Relaxed structures from a DFT study of interstitial H in amorphous In2O3

They can include metastable forms and reference structures, such as a clean host or a free molecule. Learned potentials proposed many of the starting structures, and made any amorphous part.

A periodic cell (72 In and 108 O atoms), relaxed in r2SCAN:
180
Lattice="13.5484 0 0 0 13.5484 0 0 0 13.5484" pbc="T T T"
O 5.604 4.689 0.082
In 9.689 6.29 0.079
In 0.617 2.675 0.183
O 10.95 10.812 0.426
In 3.868 11.459 0.446
In 11.29 3.582 0.801
O 3.535 6.29 0.831
In 12.826 6.681 0.805
O 0.674 11.443 0.857
O 1.149 0.882 1.093
O 12.912 8.766 1.077
O 2.808 9.704 1.122
In 12.285 12.21 1.184
O 9.956 8.111 1.26
In 9.309 0.879 1.428
In 6.754 5.961 1.393
In 4.252 8.202 1.378
In 9.179 10.218 1.464
O 5.671 11.611 1.46
O 11.403 0.425 1.631
O 4.658 2.293 1.558
O 7.568 2.348 1.567
In 3.875 4.322 1.583
O 11.219 5.568 1.573
O 8.292 12.663 1.702
In 3.071 0.868 1.843
O 13.029 3.086 1.982
O 8.626 5.391 2.006
O 0.794 6.017 2.053
O 6.179 7.821 2.062
O 10.246 2.613 2.322
O 3.048 12.322 2.323
In 1.445 11.036 2.806
O 5.657 4.758 2.858
O 2.344 3.81 3.001
In 12.171 9.43 2.978
In 6.161 2.175 3.134
In 10.077 6.681 3.103
O 7.835 10.207 3.104
O 12.888 11.523 3.198
In 6.823 12.077 3.172
In 11.988 1.603 3.348
In 8.858 3.763 3.324
O 3.422 7.963 3.348
O 10.393 10.341 3.283
In 0.331 4.389 3.431
In 1.5 7.386 3.363
O 0.616 9.206 3.722
O 11.853 7.498 3.821
O 5.74 0.221 3.902
In 6.937 8.55 3.935
O 3.053 0.938 3.98
O 5.355 10.817 4.302
In 3.855 12.506 4.287
O 8.597 7.413 4.351
O 10.564 0.293 4.477
O 7.911 2.367 4.497
O 13.329 0.587 4.599
O 9.998 5.015 4.585
O 2.62 10.769 4.626
In 3.057 2.908 4.721
O 12.535 3.323 4.676
O 5.163 2.896 4.854
In 5.445 5.384 4.85
O 0.748 6.124 4.909
O 5.559 7.485 5.042
In 4.092 9.092 5.01
In 9.214 10.671 4.951
O 7.893 12.386 5.138
In 12.093 12.448 5.088
In 8.921 0.689 5.684
O 3.616 4.879 5.662
In 12.368 7.016 5.774
In 1.037 9.836 5.784
In 5.483 1.173 5.98
O 7.705 9.639 5.98
O 0.264 11.677 6.021
In 11.137 3.987 6.141
O 1.656 2.886 6.224
O 10.815 11.085 6.243
In 6.152 11.204 6.227
O 6.944 5.16 6.283
In 8.64 6.604 6.255
O 2.46 8.325 6.301
O 4.612 12.793 6.318
In 0.065 1.54 6.381
In 2.325 6.253 6.389
O 13.071 8.729 6.63
O 9.814 2.4 6.712
O 10.483 7.558 6.903
O 4.825 9.684 6.895
O 7.228 1.337 7.059
In 7.972 3.456 7.115
O 12.306 5.483 7.182
O 9.515 4.968 7.372
O 12.134 13.477 7.427
O 4.12 1.643 7.534
O 12.453 2.791 7.62
O 1.341 0.534 7.941
In 11.455 9.177 7.92
In 3.342 13.253 7.948
O 9.376 13.525 7.883
In 2.799 3.197 7.953
O 1.741 5.149 8.013
O 7.64 7.435 7.972
In 0.324 12.158 8.006
O 6.86 11.448 8.131
O 4.125 6.801 8.23
In 3.447 8.956 8.246
In 7.739 9.499 8.172
O 2.337 11.24 8.164
In 10.662 11.981 8.28
In 10.879 1.558 8.474
In 6.124 6.098 8.476
In 13.383 4.4 8.732
In 10.684 6.174 8.708
In 7.471 13.297 8.728
O 9.653 10.137 8.752
O 12.444 10.841 8.841
O 6.98 4.154 8.856
O 11.929 7.737 9.396
O 1.833 8.072 9.453
O 1.379 3.02 9.596
O 3.984 3.89 9.558
In 2.647 6.137 9.65
O 11.471 4.44 9.814
O 6.295 0.937 9.98
In 0.685 1.072 9.971
O 9.438 2.111 10.008
O 4.066 9.833 10.027
O 3.562 13.192 10.036
O 12.181 1.107 10.09
In 5.817 2.955 10.059
O 0.733 12.459 10.209
O 9.23 6.008 10.266
In 2.641 11.318 10.3
O 7.329 9.404 10.366
O 0.397 5.684 10.458
O 6.187 6.667 10.532
In 0.068 7.83 10.599
O 10.656 12.168 10.619
O 7.955 12.553 10.711
In 9.128 4.024 10.799
In 12.557 11.495 10.951
In 8.114 7.535 11.104
In 9.034 10.78 11.086
In 8.14 1.002 11.378
In 2.836 3.206 11.366
In 5.545 9.664 11.41
O 3.262 5.534 11.533
In 4.844 0.138 11.602
O 9.753 8.863 11.588
O 7.387 3.093 11.653
In 12.203 4.959 11.664
O 4.677 2.317 11.812
O 13.016 9.638 11.768
O 1.469 1.526 11.879
In 11.419 0.839 11.975
O 5.258 11.56 12.244
In 5.156 6.253 12.257
O 2.219 11.165 12.316
O 10.222 4.45 12.645
O 11.604 6.896 12.601
O 1.017 7.629 12.628
O 12.785 12.902 12.625
O 12.277 2.616 12.747
O 4.954 8.263 12.839
O 6.575 0.562 12.856
O 9.593 0.989 12.888
O 7.725 6.601 13.015
In 11.277 8.995 12.991
In 1.378 13.131 12.959
In 1.901 5.825 13.143
O 8.194 10.587 13.124
O 13.52 4.895 13.275
In 1.063 9.618 13.344
In 6.199 2.619 13.44
O 3.503 13.469 13.359
O 2.459 3.733 13.463
In 6.994 12.169 13.518

A periodic cell (72 In and 108 O atoms), relaxed in r2SCAN:
180
Lattice="13.5484 0 0 0 13.5484 0 0 0 13.5484" pbc="T T T"
In 9.684 6.286 0.024
O 5.619 4.661 0.1
In 0.568 2.683 0.201
In 3.846 11.48 0.436
O 10.919 10.788 0.463
In 11.236 3.581 0.79
O 3.565 6.277 0.761
In 12.845 6.666 0.755
O 0.646 11.447 0.855
O 1.135 0.896 1.106
O 12.901 8.752 1.06
O 2.816 9.7 1.085
In 12.256 12.21 1.155
O 9.929 8.083 1.252
In 4.252 8.199 1.34
In 6.77 5.957 1.393
In 9.348 0.818 1.473
O 11.222 5.577 1.513
In 9.14 10.18 1.479
O 5.649 11.633 1.467
O 4.678 2.298 1.557
O 7.589 2.322 1.627
In 3.895 4.334 1.6
O 11.428 0.404 1.706
O 8.289 12.621 1.727
In 3.077 0.877 1.806
O 13.005 3.125 1.99
O 8.638 5.348 1.966
O 0.8 6.03 2.034
O 6.171 7.812 2.045
O 10.257 2.579 2.322
O 3.03 12.336 2.303
In 1.4 11.089 2.815
O 5.663 4.767 2.893
O 2.375 3.887 3.042
In 12.15 9.425 2.952
In 10.075 6.628 3.094
O 7.798 10.16 3.13
In 6.162 2.176 3.163
O 12.843 11.521 3.203
In 6.814 12.058 3.184
In 8.857 3.728 3.301
In 1.498 7.405 3.348
O 3.426 7.971 3.317
O 10.35 10.273 3.302
In 12.022 1.611 3.364
In 0.341 4.422 3.429
O 0.6 9.218 3.688
O 11.829 7.494 3.809
O 5.761 0.229 3.927
O 3.054 0.948 3.942
In 6.928 8.481 3.943
O 5.333 10.843 4.3
In 3.848 12.521 4.277
O 8.495 7.201 4.356
O 10.559 0.314 4.502
O 10.149 4.909 4.455
O 13.349 0.568 4.61
O 7.908 2.442 4.602
O 2.595 10.796 4.602
In 3.052 2.894 4.711
O 12.653 3.282 4.719
O 5.153 2.898 4.872
In 5.448 5.332 4.911
O 0.78 6.148 4.91
In 4.079 9.11 4.983
In 9.201 10.641 4.975
O 5.522 7.446 5.054
In 12.08 12.461 5.116
O 7.893 12.358 5.162
In 8.947 0.671 5.745
In 0.996 9.844 5.745
O 3.644 4.843 5.829
In 12.344 7.027 5.756
In 5.514 1.175 6.008
O 7.702 9.57 5.992
O 0.25 11.68 6.033
In 11.182 3.979 6.103
In 6.15 11.202 6.221
O 1.761 2.872 6.286
O 2.432 8.38 6.263
O 10.798 11.081 6.259
O 4.605 12.806 6.313
In 0.149 1.566 6.356
In 2.363 6.318 6.412
In 8.534 6.677 6.357
O 6.82 5.122 6.494
O 13.038 8.739 6.609
O 9.908 2.385 6.768
O 10.438 7.582 6.901
O 4.811 9.705 6.863
O 7.264 1.314 7.074
In 8.048 3.438 7.102
O 9.54 5.008 7.244
O 12.32 5.49 7.152
O 12.12 13.454 7.427
O 4.199 1.65 7.598
O 12.565 2.791 7.633
O 1.354 0.492 7.907
In 3.085 3.408 7.858
In 11.43 9.185 7.913
In 3.356 13.278 7.949
O 9.381 13.533 7.922
O 1.761 5.191 8.031
In 0.315 12.147 8.021
O 7.504 7.398 8.056
O 6.847 11.431 8.133
O 3.991 6.944 8.224
In 3.393 9.065 8.229
In 7.689 9.47 8.2
O 2.352 11.234 8.173
In 10.652 11.972 8.3
In 10.988 1.539 8.495
In 5.945 5.966 8.485
In 13.443 4.417 8.692
In 10.701 6.15 8.671
O 9.614 10.131 8.764
In 7.487 13.258 8.759
O 12.434 10.831 8.859
O 4.638 4.269 9.027
O 7.52 3.951 9.066
O 11.91 7.734 9.366
O 1.749 8.206 9.517
O 1.794 3.011 9.604
O 11.521 4.409 9.747
In 2.55 6.281 9.675
In 0.862 1.092 9.929
O 6.329 0.909 10.001
In 5.954 2.953 10.004
O 4.077 9.874 10.024
O 12.362 1.127 10.051
O 3.508 13.241 10.051
O 0.749 12.46 10.213
O 9.715 1.966 10.262
O 9.336 6.009 10.292
In 2.632 11.33 10.318
O 0.398 5.693 10.43
O 7.31 9.369 10.383
O 6.205 6.534 10.519
In 13.53 7.853 10.633
O 10.644 12.187 10.599
In 9.084 3.978 10.691
O 7.93 12.506 10.754
In 8.101 7.48 11.045
In 12.553 11.533 10.962
In 9.031 10.75 11.094
In 8.171 0.946 11.443
O 3.265 5.406 11.441
In 5.537 9.67 11.422
In 2.814 3.163 11.488
In 4.847 0.154 11.582
In 12.164 4.92 11.636
O 9.737 8.841 11.596
O 4.696 2.379 11.684
O 7.438 3.014 11.715
In 11.37 0.916 11.842
O 12.988 9.665 11.794
O 1.417 1.547 11.915
In 5.165 6.199 12.244
O 5.242 11.569 12.246
O 2.201 11.188 12.333
O 11.635 6.9 12.548
O 10.203 4.444 12.603
O 1.028 7.62 12.62
O 12.736 12.945 12.618
O 12.24 2.632 12.742
O 4.94 8.222 12.794
O 6.539 0.557 12.882
O 9.617 0.857 12.949
O 7.706 6.593 12.993
In 11.255 8.99 13.002
In 1.331 13.143 12.964
In 1.917 5.806 13.1
O 8.166 10.56 13.139
O 13.546 4.882 13.215
In 1.056 9.619 13.344
O 3.483 13.504 13.329
In 6.242 2.612 13.464
O 2.457 3.72 13.536
In 6.985 12.158 13.527

A periodic cell (1 H, 72 In and 108 O atoms, charge +1), relaxed in r2SCAN:
181
Lattice="13.5484 0 0 0 13.5484 0 0 0 13.5484" pbc="T T T"
O 5.611 4.665 0.089
In 0.57 2.672 0.188
In 3.849 11.479 0.448
O 10.917 10.8 0.472
In 12.841 6.672 0.733
In 11.246 3.59 0.763
O 3.569 6.278 0.767
O 0.64 11.442 0.864
O 1.126 0.89 1.113
O 12.878 8.754 1.062
O 2.803 9.702 1.111
O 9.887 8.091 1.219
In 12.261 12.22 1.161
In 4.247 8.204 1.342
In 6.748 5.985 1.352
In 9.369 0.8 1.485
O 4.669 2.3 1.55
O 11.21 5.59 1.498
In 9.133 10.211 1.482
O 5.653 11.636 1.479
In 3.897 4.337 1.599
O 11.438 0.414 1.727
O 7.569 2.341 1.675
O 8.298 12.612 1.741
In 3.068 0.877 1.806
O 8.622 5.387 1.915
O 13.011 3.13 1.974
O 0.818 6.054 2.005
O 6.171 7.824 2.041
O 10.241 2.609 2.303
O 3.033 12.339 2.31
In 1.413 11.081 2.811
O 5.684 4.755 2.893
O 2.385 3.884 3.048
In 10.028 6.746 2.988
In 12.163 9.434 2.962
In 8.711 3.712 3.147
O 7.801 10.148 3.142
In 6.098 2.186 3.183
O 12.847 11.533 3.219
In 6.818 12.052 3.195
In 1.513 7.414 3.343
O 3.442 7.964 3.327
O 10.342 10.224 3.308
In 12.006 1.643 3.366
In 0.37 4.448 3.385
O 0.602 9.218 3.688
O 11.796 7.487 3.802
O 5.783 0.236 3.947
O 3.07 0.949 3.943
H 11.065 4.439 3.882
In 6.939 8.459 3.938
O 10.261 4.847 4.266
O 8.468 7.093 4.342
O 5.335 10.845 4.305
In 3.85 12.518 4.283
O 10.545 0.331 4.499
O 13.323 0.647 4.641
O 12.481 3.46 4.59
O 2.599 10.792 4.603
O 7.904 2.596 4.673
In 3.024 2.887 4.732
O 5.129 2.899 4.901
In 5.435 5.332 4.912
O 0.776 6.158 4.897
In 4.084 9.108 4.992
In 9.212 10.633 4.987
O 5.533 7.446 5.062
In 12.091 12.483 5.114
O 7.901 12.339 5.171
In 12.343 7.029 5.745
In 0.993 9.858 5.741
In 8.963 0.648 5.781
O 3.622 4.844 5.825
In 5.504 1.166 6.024
O 7.733 9.52 5.997
O 0.274 11.712 6.037
In 11.23 3.927 6.238
In 6.158 11.193 6.219
O 1.727 2.852 6.305
O 2.425 8.39 6.265
O 10.808 11.113 6.254
O 4.606 12.793 6.319
In 2.353 6.327 6.417
In 8.481 6.761 6.389
In 0.185 1.457 6.463
O 6.783 5.169 6.524
O 13.02 8.755 6.586
O 9.919 2.369 6.812
O 10.429 7.588 6.898
O 4.827 9.695 6.871
In 8.032 3.448 7.011
O 7.274 1.286 7.053
O 9.541 5.026 7.112
O 12.334 5.505 7.17
O 12.157 13.464 7.437
O 4.194 1.641 7.612
O 12.582 2.785 7.629
In 3.083 3.404 7.864
In 11.431 9.177 7.922
O 9.398 13.524 7.936
O 1.388 0.448 7.954
O 1.765 5.191 8.036
In 0.337 12.103 8.047
In 3.391 13.25 7.976
O 7.497 7.419 8.115
O 6.852 11.442 8.126
O 3.962 6.953 8.218
In 3.387 9.078 8.231
In 7.683 9.493 8.221
O 2.367 11.208 8.191
In 10.664 11.962 8.308
In 10.994 1.518 8.527
In 5.901 5.986 8.465
In 10.692 6.148 8.648
In 13.464 4.407 8.712
O 9.62 10.13 8.762
In 7.496 13.262 8.769
O 12.434 10.82 8.87
O 7.581 3.869 9.025
O 4.651 4.261 9.019
O 11.903 7.723 9.363
O 1.734 8.22 9.532
O 1.783 3.007 9.608
O 11.511 4.397 9.721
In 2.53 6.298 9.682
O 6.327 0.902 10.007
In 0.89 1.067 9.963
In 5.977 2.951 9.984
O 4.086 9.861 10.034
O 12.39 1.119 10.056
O 3.502 13.229 10.073
O 0.758 12.433 10.235
O 9.75 1.932 10.303
O 9.326 5.995 10.257
In 2.642 11.309 10.345
O 0.386 5.694 10.433
O 7.308 9.381 10.392
O 6.19 6.519 10.498
In 13.512 7.857 10.643
O 10.647 12.19 10.602
In 9.095 3.955 10.661
O 7.932 12.505 10.762
In 8.089 7.473 10.996
In 12.551 11.535 10.979
In 9.031 10.751 11.106
O 3.251 5.412 11.44
In 5.542 9.674 11.44
In 8.17 0.941 11.46
In 2.823 3.174 11.487
In 4.846 0.162 11.593
In 12.164 4.915 11.617
O 9.73 8.836 11.593
O 4.705 2.387 11.676
O 7.446 3.013 11.711
In 11.36 0.915 11.836
O 12.983 9.666 11.804
O 1.442 1.544 11.931
In 5.152 6.203 12.224
O 5.243 11.575 12.258
O 2.211 11.177 12.357
O 11.626 6.907 12.529
O 10.206 4.44 12.575
O 1.009 7.613 12.636
O 12.737 12.951 12.628
O 12.243 2.627 12.727
O 4.934 8.219 12.799
O 6.539 0.569 12.901
O 9.616 0.849 12.969
O 7.694 6.598 12.953
In 11.245 9.004 13.001
In 1.334 13.133 12.977
In 1.912 5.805 13.116
O 8.165 10.571 13.143
O 13.534 4.879 13.21
O 3.484 13.503 13.34
In 1.051 9.613 13.354
In 6.228 2.622 13.453
O 2.455 3.724 13.539
In 9.677 6.291 13.504
In 6.98 12.165 13.534

A periodic cell (1 H, 72 In and 108 O atoms, charge +1), relaxed in HSE06:
181
Lattice="13.5484 0 0 0 13.5484 0 0 0 13.5484" pbc="T T T"
In 6.976 12.178 0.024
O 5.6 4.674 0.073
In 0.582 2.669 0.202
O 10.937 10.76 0.527
In 3.857 11.477 0.46
In 11.274 3.606 0.766
O 3.495 6.255 0.785
In 12.835 6.67 0.752
O 0.637 11.425 0.899
O 2.873 9.677 0.984
O 1.162 0.894 1.099
O 12.883 8.741 1.068
O 9.879 8.075 1.241
In 12.257 12.215 1.154
In 6.741 5.969 1.342
In 4.234 8.155 1.31
In 9.386 0.8 1.466
O 4.659 2.311 1.544
O 11.2 5.589 1.505
In 9.134 10.173 1.494
O 5.638 11.713 1.502
In 3.871 4.338 1.597
O 7.544 2.367 1.67
O 11.438 0.393 1.754
In 3.092 0.853 1.801
O 8.279 12.665 1.761
O 8.603 5.394 1.939
O 13.022 3.127 1.982
O 6.15 7.798 2.022
O 0.759 6.069 2.066
O 10.239 2.605 2.266
O 3.009 12.321 2.32
O 5.641 4.776 2.886
In 1.35 11.153 2.873
In 10.021 6.744 3.009
In 12.144 9.434 2.954
In 8.725 3.701 3.133
O 2.367 3.876 3.05
O 7.77 10.152 3.116
In 6.094 2.192 3.182
O 12.806 11.55 3.231
In 6.821 12.071 3.21
O 3.391 8.03 3.294
O 10.313 10.176 3.325
In 11.997 1.649 3.374
In 0.364 4.45 3.395
In 1.485 7.435 3.362
O 0.574 9.241 3.694
O 11.771 7.498 3.828
O 3.076 0.942 3.924
H 11.064 4.438 3.916
In 6.936 8.456 3.91
O 5.784 0.252 3.953
O 10.244 4.845 4.258
O 5.321 10.866 4.311
In 3.852 12.517 4.283
O 8.473 7.125 4.362
O 10.552 0.374 4.525
O 12.449 3.486 4.574
O 2.569 10.816 4.614
O 13.307 0.675 4.672
O 7.9 2.626 4.662
In 3.031 2.878 4.716
O 5.119 2.884 4.896
In 5.43 5.354 4.902
O 0.771 6.176 4.914
O 5.508 7.468 5.004
In 4.06 9.123 4.972
In 9.2 10.645 4.989
In 12.083 12.511 5.13
O 7.901 12.347 5.161
In 0.975 9.848 5.749
In 8.97 0.64 5.8
O 3.62 4.869 5.787
In 12.332 7.038 5.756
In 5.508 1.159 6.019
O 7.723 9.553 5.995
O 0.249 11.696 6.044
In 11.231 3.916 6.25
In 6.145 11.178 6.222
O 10.778 11.187 6.227
O 1.759 2.832 6.3
O 2.413 8.382 6.259
O 4.604 12.796 6.32
In 2.347 6.32 6.408
In 8.495 6.748 6.391
In 0.2 1.466 6.486
O 6.779 5.171 6.513
O 13.002 8.755 6.6
O 9.925 2.369 6.832
O 4.784 9.705 6.847
O 10.433 7.575 6.941
O 7.281 1.279 7.031
In 8.036 3.447 7
O 9.544 5.021 7.105
O 12.329 5.501 7.16
O 12.166 13.47 7.471
O 4.196 1.626 7.602
O 12.595 2.792 7.64
In 3.092 3.382 7.872
O 1.393 0.449 7.963
O 1.777 5.176 8.028
In 11.452 9.144 7.979
In 0.341 12.106 8.043
In 3.394 13.249 7.977
O 9.404 13.515 7.95
O 7.473 7.434 8.067
O 6.868 11.43 8.113
O 3.972 6.955 8.23
In 3.389 9.077 8.23
In 7.711 9.491 8.217
O 2.365 11.221 8.203
In 10.668 11.944 8.298
In 5.9 5.994 8.445
In 10.992 1.508 8.537
In 10.695 6.137 8.649
In 13.466 4.433 8.708
O 9.642 10.107 8.729
In 7.503 13.245 8.767
O 12.443 10.816 8.857
O 7.612 3.817 9.019
O 4.688 4.238 8.981
O 11.926 7.693 9.397
O 1.744 8.205 9.507
O 1.809 2.989 9.614
O 11.554 4.433 9.73
In 2.534 6.292 9.665
O 6.354 0.896 10.001
In 0.866 1.073 9.959
In 5.995 2.935 9.968
O 4.061 9.851 10.046
O 12.378 1.134 10.074
O 3.561 13.193 10.063
O 9.324 5.985 10.241
O 0.748 12.446 10.211
O 9.761 1.947 10.317
In 2.64 11.322 10.343
O 0.417 5.706 10.435
O 7.308 9.36 10.402
O 6.245 6.465 10.475
In 0.005 7.875 10.639
O 10.655 12.129 10.592
In 9.083 3.954 10.671
O 7.958 12.511 10.746
In 8.109 7.466 11.016
In 12.564 11.536 10.969
In 9.024 10.759 11.135
O 3.266 5.405 11.412
In 5.527 9.654 11.431
In 8.184 0.939 11.453
In 2.83 3.14 11.486
In 4.867 0.144 11.594
In 12.161 4.984 11.616
O 9.723 8.854 11.617
O 4.713 2.373 11.658
O 7.446 3.005 11.713
O 12.985 9.671 11.804
In 11.383 0.937 11.86
O 1.446 1.52 11.919
In 5.177 6.164 12.168
O 2.158 11.211 12.337
O 5.258 11.541 12.28
O 10.235 4.45 12.573
O 11.611 6.918 12.563
O 1.02 7.63 12.617
O 12.738 12.941 12.63
O 12.266 2.611 12.771
O 4.971 8.154 12.763
O 6.549 0.565 12.886
O 9.63 0.833 12.956
O 7.727 6.577 12.952
In 11.258 9.006 12.997
In 1.338 13.135 12.981
In 1.907 5.808 13.053
O 13.525 4.909 13.205
O 8.195 10.622 13.176
O 3.5 13.484 13.34
In 6.225 2.621 13.448
In 1.058 9.623 13.36
O 2.434 3.728 13.504
In 9.684 6.28 13.537

A periodic cell (72 In and 108 O atoms), relaxed in HSE06:
180
Lattice="13.5484 0 0 0 13.5484 0 0 0 13.5484" pbc="T T T"
In 6.983 12.172 0.016
O 5.608 4.667 0.083
In 9.694 6.276 0.061
In 0.582 2.676 0.218
O 10.948 10.742 0.527
In 3.856 11.476 0.451
In 11.271 3.594 0.792
O 3.501 6.254 0.766
In 12.835 6.659 0.785
O 0.646 11.425 0.895
O 2.886 9.673 0.958
O 1.171 0.894 1.091
O 12.911 8.733 1.071
In 12.255 12.204 1.158
O 9.922 8.064 1.282
In 4.242 8.152 1.309
In 9.354 0.831 1.445
In 6.764 5.941 1.38
O 4.668 2.303 1.548
O 11.213 5.57 1.532
In 9.147 10.138 1.494
O 5.638 11.694 1.488
O 7.567 2.329 1.594
In 3.878 4.334 1.595
O 11.421 0.385 1.726
O 8.264 12.682 1.747
In 3.099 0.851 1.803
O 13.021 3.118 2.001
O 8.62 5.353 1.991
O 6.157 7.789 2.023
O 0.748 6.04 2.095
O 10.261 2.58 2.285
O 3.009 12.317 2.316
O 5.626 4.799 2.881
In 12.133 9.425 2.948
In 1.34 11.159 2.881
O 2.369 3.88 3.041
In 6.171 2.145 3.146
In 10.065 6.623 3.12
O 7.774 10.158 3.106
O 12.803 11.537 3.221
In 6.819 12.065 3.197
In 8.87 3.713 3.282
O 3.378 8.033 3.284
O 10.323 10.223 3.325
In 12.016 1.61 3.371
In 0.347 4.417 3.441
In 1.473 7.427 3.367
O 0.574 9.239 3.703
O 11.801 7.504 3.839
O 5.755 0.225 3.932
O 3.063 0.942 3.925
In 6.932 8.471 3.91
O 5.322 10.854 4.308
In 3.854 12.519 4.279
O 8.494 7.212 4.379
O 10.577 0.355 4.537
O 7.923 2.395 4.525
O 10.133 4.892 4.452
O 13.339 0.588 4.641
O 2.569 10.817 4.616
In 3.076 2.889 4.69
O 12.641 3.296 4.715
O 5.163 2.88 4.848
In 5.453 5.352 4.898
O 0.778 6.166 4.925
O 5.505 7.467 4.996
In 4.06 9.121 4.964
In 9.193 10.655 4.986
In 12.072 12.486 5.145
O 7.896 12.367 5.151
In 8.939 0.689 5.734
O 3.652 4.865 5.787
In 12.339 7.041 5.77
In 0.986 9.836 5.761
In 5.516 1.173 6.003
O 7.702 9.593 5.997
O 0.229 11.664 6.042
In 11.17 3.981 6.096
O 10.778 11.133 6.245
In 6.137 11.186 6.225
O 1.796 2.87 6.267
O 2.427 8.367 6.258
O 4.607 12.81 6.315
In 0.169 1.598 6.362
In 2.36 6.304 6.397
In 8.535 6.682 6.369
O 6.824 5.117 6.481
O 13.029 8.739 6.628
O 9.902 2.404 6.782
O 4.773 9.712 6.843
O 10.441 7.58 6.943
O 7.269 1.342 7.049
In 8.055 3.452 7.141
O 12.309 5.485 7.135
O 9.537 5.02 7.245
O 12.114 13.45 7.473
O 4.19 1.637 7.577
O 12.579 2.791 7.647
O 1.351 0.505 7.91
In 3.084 3.383 7.866
In 3.352 13.277 7.946
O 9.38 13.53 7.922
O 1.768 5.177 8.018
O 7.477 7.413 8.027
In 11.447 9.166 7.962
In 0.313 12.158 8.016
O 6.86 11.424 8.12
O 4.011 6.936 8.244
In 3.408 9.048 8.229
In 7.713 9.472 8.204
O 2.345 11.258 8.181
In 10.65 11.964 8.297
In 10.98 1.537 8.5
In 5.955 5.954 8.488
In 13.438 4.444 8.681
In 10.701 6.15 8.675
O 9.631 10.117 8.745
In 7.497 13.246 8.752
O 12.441 10.829 8.851
O 4.654 4.24 9.002
O 7.505 3.965 9.079
O 11.932 7.714 9.395
O 1.766 8.186 9.486
O 1.812 2.994 9.611
In 2.555 6.267 9.655
O 11.563 4.455 9.753
In 0.823 1.105 9.92
O 6.355 0.909 9.985
In 5.957 2.937 9.999
O 4.051 9.866 10.032
O 3.566 13.204 10.038
O 12.334 1.154 10.077
O 9.686 2.007 10.234
O 0.734 12.481 10.188
O 9.335 6.008 10.288
In 2.627 11.345 10.31
O 0.426 5.709 10.428
O 7.308 9.355 10.399
O 6.248 6.494 10.514
In 0.027 7.872 10.622
O 10.656 12.134 10.598
In 9.062 3.991 10.715
O 7.961 12.516 10.73
In 12.569 11.528 10.949
In 8.115 7.478 11.073
In 9.027 10.76 11.122
In 8.187 0.949 11.425
O 3.272 5.396 11.416
In 5.517 9.651 11.413
In 2.814 3.126 11.486
In 4.868 0.129 11.58
In 12.16 4.993 11.633
O 9.728 8.86 11.625
O 4.696 2.358 11.669
O 7.43 3.008 11.715
O 12.991 9.667 11.794
In 11.407 0.919 11.884
O 1.418 1.519 11.899
In 5.169 6.166 12.2
O 2.145 11.217 12.306
O 5.258 11.536 12.267
O 10.234 4.452 12.604
O 11.618 6.91 12.591
O 1.043 7.638 12.594
O 12.743 12.924 12.626
O 12.266 2.608 12.79
O 4.975 8.164 12.764
O 6.55 0.548 12.855
O 9.633 0.855 12.926
In 1.906 5.809 13.041
O 7.744 6.573 12.999
In 11.271 8.992 12.999
In 1.339 13.141 12.965
O 13.531 4.912 13.213
O 8.207 10.618 13.173
O 3.499 13.48 13.331
In 1.065 9.626 13.351
In 6.232 2.606 13.453
O 2.433 3.724 13.502
